amorphous InGaZnO4 cooled from the melt at 270 K/ps, O atom (bonded to 2 In and 2 Ga at 1.88 to 2.35 Å), defect-free, quenched sample 6
functional: r2SCAN
remark: such values missed their lab check; a learned potential made the glass
quadrupole coupling C_Q of ¹⁷O: 3.53 MHz
field-gradient asymmetry η: 0.51